formula; case; functional; remark; thermochemical threshold Eth(0 K) [eV]
dissociative electron capture by Bi(NH2)3 in the gas phase giving Bi(NH2)2 + NH2⁻; -; B2GP-PLYP-D3(BJ)//ωB97X-D3(BJ); not checked against measurements; 1.82
reaction HfOCl2(g) + e⁻ → HfCl2⁺(g) + O(g) + 2e⁻; -; r2SCAN-D4//ωB97X-D3(BJ); not checked against measurements; 14.80
dipolar dissociation (DD) channel e⁻ + C2F2 → F⁻ + [C2F]⁺ + e⁻ (gas phase); parent molecule: difluoroacetylene; r2SCAN-D4//ωB97X-D3(BJ); not checked against measurements; 12.92
the gas-phase ion-pair formation e⁻ + Hf(NMe2)2(OEt) → Hf(NMe2)2⁺ + OEt⁻ + e⁻; -; ωB97M-V//ωB97X-D3(BJ); not checked against measurements; 9.14
dipolar dissociation (DD) channel e⁻ + CHFClBr → Br⁻ + [CHFCl]⁺ + e⁻ (gas phase); -; ωB97M-V//ωB97X-D3(BJ); not checked against measurements; 7.80
gas-phase ion-pair formation e⁻ + Ti(C5Me5)(OMe) → Ti(C5Me5)⁺ + OCH3⁻ + e⁻; -; r2SCAN-D4//ωB97X-D3(BJ); not checked against measurements; 8.60
dissociative electron capture by GaH2(OH) in the gas phase giving GaH2 + OH⁻; -; ωB97M-V//ωB97X-D3(BJ); not checked against measurements; 2.85
gas-phase ion-pair formation e⁻ + Sn(OH)(OiPr) → Sn(OiPr)⁺ + OH⁻ + e⁻; -; CCSD(T)//ωB97X-D3(BJ); not checked against measurements; 8.66
gas-phase dissociative electron attachment e⁻ + PO(OMe)2 → PO(OMe) + OCH3⁻; -; r2SCAN-D4//ωB97X-D3(BJ); not checked against measurements; 0.56
dissociative ionization of gaseous SbCl2(NCO) into SbCl(NCO) + Cl⁺ + 2 e⁻ by electron impact; -; ωB97M-V//ωB97X-D3(BJ); not checked against measurements; 16.36
the gas-phase ion-pair formation e⁻ + ZrCl2(OiPr) → ZrCl2⁻ + OiPr⁺ (rearranged) + e⁻; -; r2SCAN-D4//ωB97X-D3(BJ); not checked against measurements; 9.55
gas-phase dissociative electron attachment e⁻ + C4F10 → n-C4F9 + F⁻; parent molecule: decafluorobutane; PBE0-D3(BJ)//ωB97X-D3(BJ); not checked against measurements; 1.88
dissociative ionization of gaseous SOCl2 into SCl2 + O⁺ + 2 e⁻ by electron impact; -; PBE0-D3(BJ)//ωB97X-D3(BJ); not checked against measurements; 18.22
CH2 + O⁻ channel of DEA to gaseous HCHO; -; PBE0-D3(BJ)//ωB97X-D3(BJ); not checked against measurements; 6.12
the gas-phase dissociative ionization e⁻ + MoClBr2 → MoBr2 + Cl⁺ + 2 e⁻; -; CCSD(T)//ωB97X-D3(BJ); not checked against measurements; 16.80
the gas-phase dissociative ionization e⁻ + InF(OH) → In(OH) + F⁺ + 2 e⁻; -; B2GP-PLYP-D3(BJ)//ωB97X-D3(BJ); not checked against measurements; 20.12
the gas-phase dissociative ionization e⁻ + Rh(allyl)(CO) → Rh(allyl)⁺ + CO + 2 e⁻; -; r2SCAN-D4//ωB97X-D3(BJ); not checked against measurements; 9.27
the gas-phase ion-pair formation e⁻ + GeCl3(SMe) → GeCl2(SMe)⁺ + Cl⁻ + e⁻; -; B2GP-PLYP-D3(BJ)//ωB97X-D3(BJ); not checked against measurements; 7.85
the gas-phase dissociative ionization e⁻ + GaH3(AsH3) → GaH3⁺ (as loosely held pieces) + AsH3 + 2 e⁻; -; CCSD(T)//ωB97X-D3(BJ); not checked against measurements; 10.64
gas-phase formation of a rearranged OAc⁺ ion via e⁻ + Rh(OAc)2 → Rh(OAc) + OAc⁺ + 2e⁻; -; r2SCAN-D4//ωB97X-D3(BJ); not checked against measurements; 12.03
the gas-phase ion-pair formation e⁻ + Co(NMe2)2 → Co(NMe2)⁺ + NMe2⁻ + e⁻; -; PBE0-D3(BJ)//ωB97X-D3(BJ); not checked against measurements; 9.15
the gas-phase ion-pair formation e⁻ + HfCp2(NH2)2 → HfCp(NH2)2⁺ + Cp⁻ + e⁻; -; PBE0-D3(BJ)//ωB97X-D3(BJ); not checked against measurements; 7.62
gas-phase dissociative electron attachment e⁻ + MoO(Me-amd) → Mo(Me-amd) + O⁻; Me-amd: N,N'-dimethylacetamidinato; r2SCAN-D4//ωB97X-D3(BJ); not checked against measurements; 5.75
gas-phase dissociative ionization e⁻ + SnH2(OMe)2 → SnH(OMe)2 + H⁺ + 2 e⁻; -; PBE0-D3(BJ)//ωB97X-D3(BJ); not checked against measurements; 16.56
the gas-phase dissociative electron attachment e⁻ + ReO2F2 → ReO2F⁻ + F; -; CCSD(T)//ωB97X-D3(BJ); "not checked against measurements; some of this molecule's thresholds have a large triples correction"; 1.97
the gas-phase dissociative ionization e⁻ + CoF(CO)2 → Co(CO)2 + F⁺ + 2 e⁻; -; ωB97M-V//ωB97X-D3(BJ); "not checked against measurements; the double hybrid and the other functionals disagree"; 22.12
gas-phase dissociative ionization e⁻ + TeMe(NCO) → TeMe + NCO⁺ + 2 e⁻; -; ωB97M-V//ωB97X-D3(BJ); not checked against measurements; 14.18
gas-phase DEA reaction NbOBr3 + e⁻ → NbOBr2⁻ + Br; -; B2GP-PLYP-D3(BJ)//ωB97X-D3(BJ); not checked against measurements; 1.81
gas-phase dissociative electron attachment e⁻ + Ru(EtCp)Me(CO)2 → Ru(EtCp)Me(CO)⁻ + CO; -; PBE0-D3(BJ)//ωB97X-D3(BJ); not checked against measurements; 0.94
gas-phase ion-pair formation e⁻ + IrCp(CO)(OH2) → IrCp(OH2)⁻ (as loosely held pieces) + CO⁺ + e⁻; -; r2SCAN-D4//ωB97X-D3(BJ); not checked against measurements; 16.18
the gas-phase dissociative electron attachment e⁻ + AlH(NHtBu) → Al(NHtBu) + H⁻; -; PBE0-D3(BJ)//ωB97X-D3(BJ); not checked against measurements; 1.23
the gas-phase dissociative ionization e⁻ + WCl5(NHMe2) → WCl5⁺ + HNMe2 + 2 e⁻; -; r2SCAN-D4//ωB97X-D3(BJ); not checked against measurements; 9.62